Relaxed structures from a DFT study of these cases, among others:
- the reaction HCl(g) → HCl(surface, split or whole) on hydroxylated wurtzite ZnO(0001), with 5.6 bridging OH per nm², after adsorbing 0.9 HCl per nm²
- the removal of one surface atom as H2O(g) on hydroxylated wurtzite ZnO(0001), with 5.6 bridging OH per nm², after adsorbing 0.9 HCl per nm²
- the reaction HCl(g) → HCl(surface, split or whole) on hydroxylated wurtzite ZnO(0001), with 5.6 bridging OH per nm², after adsorbing 1.8 HCl per nm²
- the removal of one surface atom as ZnCl2(g) on hydroxylated wurtzite ZnO(0001), with 5.6 bridging OH per nm², after adsorbing 1.8 HCl per nm²
- the removal of one surface atom as H2O(g) on hydroxylated wurtzite ZnO(0001), with 5.6 bridging OH per nm², after adsorbing 1.8 HCl per nm²
- the reaction HCl(g) → HCl(surface, split or whole) on hydroxylated wurtzite ZnO(0001), with 5.6 bridging OH per nm², after adsorbing 3.7 HCl per nm²
- the removal of one surface atom as ZnCl2(g) on hydroxylated wurtzite ZnO(0001), with 5.6 bridging OH per nm², after adsorbing 3.7 HCl per nm²
- the removal of one surface atom as H2O(g) on hydroxylated wurtzite ZnO(0001), with 5.6 bridging OH per nm², after adsorbing 3.7 HCl per nm²

They can include metastable forms and reference structures, such as a clean host or a free molecule. Learned potentials proposed many of the starting structures, and made any amorphous part.

The starting surface (H12O54Zn48), relaxed in r2SCAN+rVV10 with the first 54 atoms held:
114
Lattice="11.174 0 0 -5.587 9.677 0 0 0 31" pbc="T T F"
H 0.863 1.576 2
H 6.45 1.576 2
H 0.863 4.802 2
H 6.45 4.801 2
H 0.863 8.027 2
H 6.45 8.027 2
O 0.86 1.577 2.964
O 6.447 1.577 2.964
O 3.672 3.197 2.997
O 9.259 3.197 2.997
O 0.86 4.803 2.964
O 6.447 4.803 2.964
O -1.915 6.423 2.997
O 3.672 6.423 2.997
O 0.86 8.028 2.964
O 6.447 8.029 2.964
O -1.915 9.648 2.997
O 3.672 9.649 2.997
Zn 4.475 1.585 3.592
Zn 10.062 1.585 3.592
Zn 1.898 3.19 3.626
Zn 7.486 3.19 3.626
Zn -1.112 4.81 3.592
Zn 4.475 4.81 3.592
Zn -3.689 6.416 3.626
Zn 1.899 6.416 3.626
Zn -1.112 8.036 3.592
Zn 4.475 8.036 3.592
Zn -3.689 9.642 3.626
Zn 1.898 9.642 3.626
O 4.606 1.587 5.586
O 10.193 1.587 5.586
O 1.751 3.179 5.559
O 7.339 3.179 5.559
O -0.981 4.812 5.586
O 4.606 4.812 5.586
O 1.752 6.405 5.559
O 7.339 6.405 5.559
O -0.981 8.038 5.586
O 4.606 8.038 5.586
O -3.836 9.63 5.559
O 1.751 9.63 5.559
Zn 3.638 3.2 6.166
Zn 9.225 3.2 6.166
Zn -1.949 6.425 6.166
Zn 3.638 6.425 6.166
Zn -1.949 9.651 6.166
Zn 3.638 9.651 6.166
Zn 0.864 1.565 6.272
Zn 6.451 1.565 6.272
Zn 0.864 4.791 6.272
Zn 6.451 4.79 6.272
Zn 0.864 8.016 6.272
Zn 6.451 8.016 6.272
O 3.583 3.193 8.128
O 9.168 3.192 8.129
O -2.006 6.417 8.129
O 3.581 6.419 8.128
O -2.008 9.644 8.129
O 3.58 9.644 8.128
O 0.887 1.575 8.232
O 6.473 1.574 8.232
O 0.887 4.801 8.231
O 6.474 4.8 8.231
O 0.886 8.027 8.231
O 6.474 8.027 8.232
Zn 4.556 1.578 8.679
Zn 10.144 1.579 8.678
Zn -1.029 4.804 8.677
Zn 4.556 4.807 8.677
Zn -1.032 8.031 8.677
Zn 4.557 8.033 8.677
Zn 1.782 3.189 8.958
Zn 7.365 3.187 8.958
Zn 1.78 6.416 8.959
Zn 7.367 6.413 8.958
Zn -3.809 9.64 8.962
Zn 1.78 9.638 8.961
O 4.533 1.579 10.606
O 10.12 1.574 10.605
O -1.053 4.803 10.606
O 4.534 4.805 10.603
O -1.055 8.031 10.603
O 4.533 8.029 10.603
O 1.8 3.192 10.966
O 7.385 3.189 10.969
O 1.797 6.417 10.968
O 7.384 6.415 10.968
O -3.793 9.643 10.975
O 1.796 9.638 10.97
Zn 3.715 3.192 11.311
Zn 9.303 3.188 11.307
Zn -1.872 6.418 11.304
Zn 3.713 6.417 11.307
Zn -1.874 9.643 11.311
Zn 3.712 9.639 11.314
Zn 0.673 1.58 11.57
Zn 6.263 1.578 11.568
Zn 0.677 4.802 11.567
Zn 6.263 4.804 11.567
Zn 0.672 8.029 11.575
Zn 6.259 8.029 11.57
O -0.306 3.186 12.697
O 5.274 3.192 12.701
O -0.309 6.42 12.7
O 5.276 6.418 12.701
O -0.313 9.639 12.702
O 5.264 9.637 12.706
H -0.436 3.175 13.648
H 5.142 3.2 13.652
H -0.443 6.426 13.651
H 5.146 6.422 13.653
H -0.443 9.639 13.653
H 5.129 9.624 13.657

The surface at one coverage (ClH13O54Zn48), relaxed in r2SCAN+rVV10 with the first 54 atoms held:
116
Lattice="11.174 0 0 -5.587 9.677 0 0 0 31" pbc="T T F"
H 0.863 1.576 2
H 6.45 1.576 2
H 0.863 4.802 2
H 6.45 4.801 2
H 0.863 8.027 2
H 6.45 8.027 2
O 0.86 1.577 2.964
O 6.447 1.577 2.964
O 3.672 3.197 2.997
O 9.259 3.197 2.997
O 0.86 4.803 2.964
O 6.447 4.803 2.964
O -1.915 6.423 2.997
O 3.672 6.423 2.997
O 0.86 8.028 2.964
O 6.447 8.029 2.964
O -1.915 9.648 2.997
O 3.672 9.649 2.997
Zn 4.475 1.585 3.592
Zn 10.062 1.585 3.592
Zn 1.898 3.19 3.626
Zn 7.486 3.19 3.626
Zn -1.112 4.81 3.592
Zn 4.475 4.81 3.592
Zn -3.689 6.416 3.626
Zn 1.899 6.416 3.626
Zn -1.112 8.036 3.592
Zn 4.475 8.036 3.592
Zn -3.689 9.642 3.626
Zn 1.898 9.642 3.626
O 4.606 1.587 5.586
O 10.193 1.587 5.586
O 1.751 3.179 5.559
O 7.339 3.179 5.559
O -0.981 4.812 5.586
O 4.606 4.812 5.586
O 1.752 6.405 5.559
O 7.339 6.405 5.559
O -0.981 8.038 5.586
O 4.606 8.038 5.586
O -3.836 9.63 5.559
O 1.751 9.63 5.559
Zn 3.638 3.2 6.166
Zn 9.225 3.2 6.166
Zn -1.949 6.425 6.166
Zn 3.638 6.425 6.166
Zn -1.949 9.651 6.166
Zn 3.638 9.651 6.166
Zn 0.864 1.565 6.272
Zn 6.451 1.565 6.272
Zn 0.864 4.791 6.272
Zn 6.451 4.79 6.272
Zn 0.864 8.016 6.272
Zn 6.451 8.016 6.272
O 3.59 0.02 8.14
O 3.621 3.171 8.13
O 9.184 3.224 8.149
O -1.951 6.441 8.126
O 3.605 6.389 8.128
O 3.582 9.619 8.138
O 0.826 1.535 8.196
O 0.874 4.79 8.213
O 6.492 4.821 8.234
O 0.899 8.007 8.228
O 6.44 8.03 8.217
O 6.47 1.583 8.265
Zn 10.107 1.574 8.706
Zn 4.572 4.79 8.708
Zn 4.54 8.005 8.747
Zn -1.022 8.079 8.677
Zn 4.568 1.591 8.824
Zn 1.771 3.14 8.818
Zn -1.017 4.828 8.755
Zn 7.379 3.207 8.948
Zn 1.804 6.38 8.927
Zn 7.41 6.46 8.888
Zn -3.822 9.637 8.925
Zn 1.781 9.624 8.944
O 9.993 1.574 10.633
O 4.622 4.711 10.642
O -1.004 8.196 10.595
O -0.981 4.895 10.705
O 4.469 7.928 10.679
O 4.585 1.644 10.799
O 1.732 3.016 10.752
O 1.81 6.304 10.922
O -3.669 6.544 10.864
O -3.865 9.633 10.894
O 7.397 3.296 10.997
O 1.764 9.573 10.966
Zn 3.58 3.214 11.333
Zn -1.776 6.554 11.341
Zn 3.604 0.033 11.361
Zn -1.84 3.258 11.355
Zn 6.418 4.985 11.371
Zn 0.768 7.912 11.407
Zn 3.687 9.585 11.356
Zn 0.608 1.526 11.536
Zn 6.444 1.608 11.546
Zn 0.849 4.623 11.502
Zn 3.734 6.269 11.469
Zn 6.258 8.045 11.581
O -0.246 3.203 12.664
O 5.518 6.351 12.664
O 5.261 9.627 12.688
O -0.463 7.072 12.85
Cl 2.899 4.427 13.29
O -1.5 9.548 13.305
O 6.151 1.331 13.42
H -1.145 8.634 13.394
H 4.904 0.497 13.454
H -0.136 6.47 13.526
H -0.237 3.193 13.625
H 5.398 6.217 13.608
H 5.162 9.648 13.644
H 6.056 2.117 13.962

The surface at one coverage (Cl2H14O54Zn48), relaxed in r2SCAN+rVV10 with the first 54 atoms held:
118
Lattice="11.174 0 0 -5.587 9.677 0 0 0 31" pbc="T T F"
H 0.863 1.576 2
H 6.45 1.576 2
H 0.863 4.802 2
H 6.45 4.801 2
H 0.863 8.027 2
H 6.45 8.027 2
O 0.86 1.577 2.964
O 6.447 1.577 2.964
O 3.672 3.197 2.997
O 9.259 3.197 2.997
O 0.86 4.803 2.964
O 6.447 4.803 2.964
O -1.915 6.423 2.997
O 3.672 6.423 2.997
O 0.86 8.028 2.964
O 6.447 8.029 2.964
O -1.915 9.648 2.997
O 3.672 9.649 2.997
Zn 4.475 1.585 3.592
Zn 10.062 1.585 3.592
Zn 1.898 3.19 3.626
Zn 7.486 3.19 3.626
Zn -1.112 4.81 3.592
Zn 4.475 4.81 3.592
Zn -3.689 6.416 3.626
Zn 1.899 6.416 3.626
Zn -1.112 8.036 3.592
Zn 4.475 8.036 3.592
Zn -3.689 9.642 3.626
Zn 1.898 9.642 3.626
O 4.606 1.587 5.586
O 10.193 1.587 5.586
O 1.751 3.179 5.559
O 7.339 3.179 5.559
O -0.981 4.812 5.586
O 4.606 4.812 5.586
O 1.752 6.405 5.559
O 7.339 6.405 5.559
O -0.981 8.038 5.586
O 4.606 8.038 5.586
O -3.836 9.63 5.559
O 1.751 9.63 5.559
Zn 3.638 3.2 6.166
Zn 9.225 3.2 6.166
Zn -1.949 6.425 6.166
Zn 3.638 6.425 6.166
Zn -1.949 9.651 6.166
Zn 3.638 9.651 6.166
Zn 0.864 1.565 6.272
Zn 6.451 1.565 6.272
Zn 0.864 4.791 6.272
Zn 6.451 4.79 6.272
Zn 0.864 8.016 6.272
Zn 6.451 8.016 6.272
O 3.619 3.162 8.132
O 3.597 6.383 8.128
O -1.943 6.457 8.133
O 3.613 9.628 8.126
O 0.838 1.535 8.191
O 9.185 3.233 8.152
O 0.869 4.785 8.213
O 6.48 4.808 8.225
O 0.892 8.007 8.242
O 6.423 8.036 8.203
O -1.968 9.66 8.172
O 6.462 1.608 8.254
Zn 10.123 1.59 8.709
Zn 4.564 4.786 8.716
Zn 4.566 1.588 8.824
Zn 1.77 3.141 8.826
Zn -1.019 4.84 8.769
Zn 7.395 6.456 8.84
Zn 4.532 7.995 8.757
Zn -1.007 8.054 8.787
Zn 1.802 6.368 8.932
Zn -3.824 9.628 8.906
Zn 1.801 9.65 8.868
Zn 7.386 3.216 8.958
O 10.03 1.611 10.632
O 4.607 4.696 10.646
O -0.991 4.928 10.714
O 4.432 7.913 10.685
O 4.589 1.616 10.815
O 1.734 3.007 10.757
O -3.744 6.544 10.785
O -0.944 8.111 10.761
O 1.793 6.286 10.929
O -3.865 9.607 10.867
O 1.826 9.67 10.852
O 7.399 3.3 11.022
Zn 0.922 7.985 11.344
Zn 3.725 9.612 11.321
Zn -1.991 9.672 11.328
Zn 3.577 3.197 11.35
Zn -1.825 3.279 11.378
Zn 6.4 4.988 11.377
Zn -1.899 6.507 11.407
Zn 6.453 1.612 11.503
Zn 0.834 4.609 11.521
Zn 3.719 6.248 11.513
Zn 0.636 1.518 11.553
Zn 6.241 8.028 11.568
O -0.237 3.208 12.67
O 5.51 6.351 12.661
O 5.288 9.633 12.67
Cl 2.917 4.407 13.287
O 3.734 0.148 13.351
O 6.16 1.09 13.378
O 1.112 8.229 13.359
H 4.642 0.562 13.507
H 0.955 9.214 13.521
H -0.256 3.349 13.621
H 5.458 6.233 13.614
H 5.186 9.649 13.625
Cl -1.691 6.627 13.686
H -1.835 8.922 13.72
H 0.397 7.733 13.794
H 6.42 1.703 14.069

The surface at one coverage (Cl4H16O54Zn48), relaxed in r2SCAN+rVV10 with the first 54 atoms held:
122
Lattice="11.174 0 0 -5.587 9.677 0 0 0 31" pbc="T T F"
H 0.863 1.576 2
H 6.45 1.576 2
H 0.863 4.802 2
H 6.45 4.801 2
H 0.863 8.027 2
H 6.45 8.027 2
O 0.86 1.577 2.964
O 6.447 1.577 2.964
O 3.672 3.197 2.997
O 9.259 3.197 2.997
O 0.86 4.803 2.964
O 6.447 4.803 2.964
O -1.915 6.423 2.997
O 3.672 6.423 2.997
O 0.86 8.028 2.964
O 6.447 8.029 2.964
O -1.915 9.648 2.997
O 3.672 9.649 2.997
Zn 4.475 1.585 3.592
Zn 10.062 1.585 3.592
Zn 1.898 3.19 3.626
Zn 7.486 3.19 3.626
Zn -1.112 4.81 3.592
Zn 4.475 4.81 3.592
Zn -3.689 6.416 3.626
Zn 1.899 6.416 3.626
Zn -1.112 8.036 3.592
Zn 4.475 8.036 3.592
Zn -3.689 9.642 3.626
Zn 1.898 9.642 3.626
O 4.606 1.587 5.586
O 10.193 1.587 5.586
O 1.751 3.179 5.559
O 7.339 3.179 5.559
O -0.981 4.812 5.586
O 4.606 4.812 5.586
O 1.752 6.405 5.559
O 7.339 6.405 5.559
O -0.981 8.038 5.586
O 4.606 8.038 5.586
O -3.836 9.63 5.559
O 1.751 9.63 5.559
Zn 3.638 3.2 6.166
Zn 9.225 3.2 6.166
Zn -1.949 6.425 6.166
Zn 3.638 6.425 6.166
Zn -1.949 9.651 6.166
Zn 3.638 9.651 6.166
Zn 0.864 1.565 6.272
Zn 6.451 1.565 6.272
Zn 0.864 4.791 6.272
Zn 6.451 4.79 6.272
Zn 0.864 8.016 6.272
Zn 6.451 8.016 6.272
O 3.618 3.217 8.13
O 9.217 3.165 8.144
O 3.623 6.402 8.145
O -1.986 9.604 8.137
O 0.876 1.606 8.228
O 6.432 1.587 8.203
O 0.879 4.79 8.206
O 6.47 4.824 8.211
O -1.929 6.413 8.155
O 6.428 8.016 8.228
O 0.855 8.063 8.221
O 3.62 9.633 8.161
Zn 4.522 1.577 8.712
Zn 10.162 1.559 8.793
Zn 7.372 3.193 8.835
Zn -1.004 4.778 8.762
Zn 4.579 4.797 8.793
Zn 1.775 6.423 8.828
Zn -1.021 8.031 8.825
Zn 4.534 8.01 8.808
Zn -3.819 9.645 8.849
Zn 1.82 3.212 8.936
Zn 7.412 6.424 8.864
Zn 1.784 9.676 8.89
O 4.439 1.541 10.623
O -0.963 4.7 10.707
O 4.672 4.799 10.743
O 10.183 1.517 10.765
O 7.362 3.197 10.797
O -3.696 6.447 10.844
O 1.723 6.476 10.772
O -1.019 8.03 10.816
O 4.501 7.953 10.781
O -3.886 9.627 10.822
O 7.32 0.099 10.863
O 1.846 3.249 10.908
Zn 9.238 3.135 11.31
Zn -2.002 9.631 11.343
Zn 6.258 1.675 11.41
Zn -1.826 6.333 11.433
Zn 3.598 6.33 11.391
Zn 6.386 7.989 11.389
Zn 0.844 8.095 11.44
Zn 0.86 1.62 11.461
Zn 6.485 4.83 11.462
Zn 3.633 9.63 11.456
Zn 3.752 3.218 11.573
Zn 0.875 4.863 11.57
O 5.118 2.42 12.901
O 3.645 0.315 13.332
O 9.079 2.851 13.329
Cl 2.969 5.157 13.289
H 4.221 1.137 13.401
Cl -0.563 5.872 13.352
O 6.041 8.042 13.356
O 1.274 8.408 13.37
O 3.713 9.199 13.354
H 5.116 8.435 13.502
H 2.25 8.676 13.507
H 5.494 3.029 13.552
H 2.776 0.56 13.696
Cl 0.796 1.833 13.712
H -1.206 2.812 13.735
H 8.58 3.592 13.73
Cl 6.859 5.002 13.706
H 6.107 7.172 13.786
H 9.404 0.318 13.888
H 1.067 7.636 13.913

The surface at one coverage (Cl6H18O54Zn48), relaxed in r2SCAN+rVV10 with the first 54 atoms held:
126
Lattice="11.174 0 0 -5.587 9.677 0 0 0 31" pbc="T T F"
H 0.863 1.576 2
H 6.45 1.576 2
H 0.863 4.802 2
H 6.45 4.801 2
H 0.863 8.027 2
H 6.45 8.027 2
O 0.86 1.577 2.964
O 6.447 1.577 2.964
O 3.672 3.197 2.997
O 9.259 3.197 2.997
O 0.86 4.803 2.964
O 6.447 4.803 2.964
O -1.915 6.423 2.997
O 3.672 6.423 2.997
O 0.86 8.028 2.964
O 6.447 8.029 2.964
O -1.915 9.648 2.997
O 3.672 9.649 2.997
Zn 4.475 1.585 3.592
Zn 10.062 1.585 3.592
Zn 1.898 3.19 3.626
Zn 7.486 3.19 3.626
Zn -1.112 4.81 3.592
Zn 4.475 4.81 3.592
Zn -3.689 6.416 3.626
Zn 1.899 6.416 3.626
Zn -1.112 8.036 3.592
Zn 4.475 8.036 3.592
Zn -3.689 9.642 3.626
Zn 1.898 9.642 3.626
O 4.606 1.587 5.586
O 10.193 1.587 5.586
O 1.751 3.179 5.559
O 7.339 3.179 5.559
O -0.981 4.812 5.586
O 4.606 4.812 5.586
O 1.752 6.405 5.559
O 7.339 6.405 5.559
O -0.981 8.038 5.586
O 4.606 8.038 5.586
O -3.836 9.63 5.559
O 1.751 9.63 5.559
Zn 3.638 3.2 6.166
Zn 9.225 3.2 6.166
Zn -1.949 6.425 6.166
Zn 3.638 6.425 6.166
Zn -1.949 9.651 6.166
Zn 3.638 9.651 6.166
Zn 0.864 1.565 6.272
Zn 6.451 1.565 6.272
Zn 0.864 4.791 6.272
Zn 6.451 4.79 6.272
Zn 0.864 8.016 6.272
Zn 6.451 8.016 6.272
O -1.948 6.416 8.148
O 3.639 6.416 8.148
O -1.951 9.638 8.148
O 3.636 9.638 8.148
O 0.857 1.579 8.211
O 6.444 1.579 8.211
O 3.638 3.188 8.152
O 9.225 3.188 8.152
O 0.857 4.805 8.217
O 6.444 4.805 8.217
O 0.854 8.033 8.217
O 6.441 8.033 8.217
Zn 4.562 1.571 8.806
Zn 10.149 1.571 8.806
Zn 1.795 3.188 8.841
Zn 7.382 3.188 8.841
Zn -1.029 4.804 8.804
Zn 4.558 4.804 8.804
Zn 1.8 6.421 8.838
Zn 7.387 6.421 8.838
Zn -1.031 8.029 8.813
Zn 4.556 8.029 8.813
Zn -3.789 9.647 8.846
Zn 1.798 9.647 8.846
O 4.574 1.558 10.768
O 10.162 1.558 10.768
O 1.782 3.199 10.801
O 7.369 3.199 10.802
O -1.021 4.794 10.775
O 4.566 4.794 10.776
O 1.788 6.432 10.797
O 7.375 6.433 10.797
O -1.025 8.015 10.781
O 4.562 8.015 10.782
O -3.804 9.658 10.801
O 1.783 9.658 10.801
Zn 3.65 3.179 11.4
Zn 9.238 3.179 11.4
Zn 0.842 4.808 11.388
Zn 6.43 4.808 11.388
Zn 0.839 8.039 11.39
Zn 6.426 8.039 11.39
Zn 0.839 1.579 11.469
Zn 6.426 1.579 11.469
Zn -1.942 6.415 11.477
Zn 3.645 6.415 11.476
Zn -1.942 9.641 11.474
Zn 3.645 9.641 11.474
O 3.603 3.031 13.385
O 9.19 3.031 13.385
O 0.797 4.974 13.374
O 6.382 4.974 13.374
O 0.808 8.094 13.402
O 6.396 8.094 13.402
Cl 0.811 1.768 13.702
Cl 6.398 1.768 13.702
H -1.218 2.522 13.723
H 4.369 2.523 13.723
H 2.789 2.579 13.697
H 8.375 2.579 13.697
H -0.019 5.405 13.708
H 5.565 5.404 13.707
H 1.573 5.458 13.722
H 7.158 5.46 13.722
Cl -1.99 6.183 13.705
Cl 3.597 6.183 13.705
H -3.996 8.582 13.737
H 0.006 8.56 13.726
H 1.59 8.582 13.738
H 5.594 8.56 13.726
Cl -1.975 9.505 13.706
Cl 3.612 9.505 13.706

The surface at one coverage (Cl8H20O54Zn48), relaxed in r2SCAN+rVV10 with the first 54 atoms held:
130
Lattice="11.174 0 0 -5.587 9.677 0 0 0 31" pbc="T T F"
H 0.863 1.576 2
H 6.45 1.576 2
H 0.863 4.802 2
H 6.45 4.801 2
H 0.863 8.027 2
H 6.45 8.027 2
O 0.86 1.577 2.964
O 6.447 1.577 2.964
O 3.672 3.197 2.997
O 9.259 3.197 2.997
O 0.86 4.803 2.964
O 6.447 4.803 2.964
O -1.915 6.423 2.997
O 3.672 6.423 2.997
O 0.86 8.028 2.964
O 6.447 8.029 2.964
O -1.915 9.648 2.997
O 3.672 9.649 2.997
Zn 4.475 1.585 3.592
Zn 10.062 1.585 3.592
Zn 1.898 3.19 3.626
Zn 7.486 3.19 3.626
Zn -1.112 4.81 3.592
Zn 4.475 4.81 3.592
Zn -3.689 6.416 3.626
Zn 1.899 6.416 3.626
Zn -1.112 8.036 3.592
Zn 4.475 8.036 3.592
Zn -3.689 9.642 3.626
Zn 1.898 9.642 3.626
O 4.606 1.587 5.586
O 10.193 1.587 5.586
O 1.751 3.179 5.559
O 7.339 3.179 5.559
O -0.981 4.812 5.586
O 4.606 4.812 5.586
O 1.752 6.405 5.559
O 7.339 6.405 5.559
O -0.981 8.038 5.586
O 4.606 8.038 5.586
O -3.836 9.63 5.559
O 1.751 9.63 5.559
Zn 3.638 3.2 6.166
Zn 9.225 3.2 6.166
Zn -1.949 6.425 6.166
Zn 3.638 6.425 6.166
Zn -1.949 9.651 6.166
Zn 3.638 9.651 6.166
Zn 0.864 1.565 6.272
Zn 6.451 1.565 6.272
Zn 0.864 4.791 6.272
Zn 6.451 4.79 6.272
Zn 0.864 8.016 6.272
Zn 6.451 8.016 6.272
O 3.633 3.185 8.139
O 9.215 3.187 8.136
O -1.936 6.443 8.132
O 3.667 6.416 8.141
O 6.454 1.537 8.224
O 0.861 1.551 8.231
O 0.852 4.778 8.217
O 6.465 4.779 8.221
O 0.869 8.059 8.214
O 6.452 8.05 8.22
O -2.009 9.665 8.15
O 3.588 9.666 8.158
Zn 1.792 6.423 8.672
Zn 7.378 6.429 8.744
Zn -1.023 8.087 8.739
Zn 4.56 8.077 8.743
Zn 4.566 1.567 8.828
Zn 7.39 3.135 8.838
Zn 1.802 3.152 8.838
Zn -1.067 4.813 8.76
Zn 4.587 4.776 8.775
Zn 10.149 1.579 8.856
Zn -3.804 9.643 9.028
Zn 1.793 9.64 9.04
O 4.611 1.564 10.749
O -0.993 4.694 10.721
O 4.395 4.755 10.738
O -1.048 8.16 10.705
O 4.548 8.164 10.713
O 10.15 1.62 10.78
O 1.863 3.102 10.836
O 7.416 3.123 10.83
H -0.081 4.393 10.816
H 3.589 5.29 10.835
Cl -3.607 6.336 11.01
Cl 1.859 6.359 10.966
H -1.619 7.417 10.958
H 3.974 7.445 11.009
O -3.842 9.63 10.979
O 1.753 9.608 10.991
H 7 3.956 11.098
H 1.655 3.964 11.225
Zn 3.585 0.097 11.64
Zn 9.18 0.117 11.664
Zn 3.805 3.07 11.664
Zn 9.28 3.151 11.688
Zn 0.717 1.537 11.802
Zn 6.338 1.523 11.8
H 5.014 5.878 11.944
H -0.733 5.931 11.96
Zn 0.617 8.192 11.998
Zn 6.253 8.17 11.973
O -0.46 6.394 12.789
O 5.199 6.36 12.784
O -0.384 9.672 12.883
O 5.236 9.659 12.87
O -0.29 3.246 13.029
O 5.342 3.204 13.026
Cl 2.581 1.735 13.482
Cl 8.166 1.707 13.491
O 2.412 4.78 13.57
O 8.049 4.762 13.663
Zn 0.511 4.926 13.735
Zn 6.145 4.879 13.732
H -0.562 2.716 13.79
H 5.055 2.687 13.79
H -0.521 9.636 13.835
H 5.123 9.632 13.826
H 2.668 3.933 13.966
Zn -2 6.304 14.048
Zn 3.614 6.252 13.996
Cl 2.29 8.036 13.964
Cl -3.323 8.076 14.015
H 8.318 3.959 14.131
Cl 4.965 5.392 15.667
Cl -0.588 5.473 15.696
